First-principles data

Al₃Cu₂ (P3̄m1), interstitial oxygen atom (Oᵢ), one host Cu atom pushed out of its lattice position by RPBE + defect scattering theory (remark: not checked against measurements; less reliable, as a host atom has left its site; another form has nearly the same energy) -> residual resistivity in the dilute limit (averaged over directions) 21.5 μΩ cm per at.%
Al5W (P6322), interstitial O next to a vacancy of Al, vacancy on the 6g Al site by LAK + defect scattering theory (remark: not checked against measurements; only the initial slope, as a whole at.% may add far less) -> residual resistivity in the dilute limit (averaged over directions) 19.7 μΩ cm per at.%
NiAl (Pm-3m), O at a vacancy of Ni near Ni on Al's site by RPBE + defect scattering theory (remark: not checked against measurements) -> residual resistivity in the dilute limit 15.5 μΩ cm per at.%
CoSi₂ (Fm3̄m), Sb on Si's site near Si on Co's site by r²SCAN + defect scattering theory (remark: not checked against measurements; probably only metastable against splitting into two defects) -> residual resistivity in the dilute limit 8.80 μΩ cm per at.%